DFT results

crystal & symmetry & case & functional & result \\
\hline
Ti₃VB₄ & Pm & - & PBE & lattice constant a 4.509 Å; lattice constant b 3.023 Å; lattice constant c 6.013 Å; density 4.817 g/cm³; mean distance to the nearest neighbour 2.057 Å; β of the conventional cell 90.74 ° \\
Ta₃NbN₄ & P3m1 & - & r2SCAN & lattice constant a 3.148 Å; lattice constant c 12.15 Å; density 11.02 g/cm³; mean distance to the nearest neighbour 1.970 Å \\
MoSeTe & P-6m2 & +0.75% [1-100] uniaxial strain & PBE+D3(BJ) & lattice constant a 3.396 Å; lattice constant c 13.16 Å; density 7.679 g/cm³; mean distance to the nearest neighbour 2.621 Å; shortest distance from Se to its first shell of neighbours 2.549 Å; longest distance from Se to its first shell of neighbours 2.555 Å \\
EuPt₄C & Pnma & - & PBE+U & lattice constant a 6.181 Å; lattice constant b 5.543 Å; lattice constant c 11.81 Å \\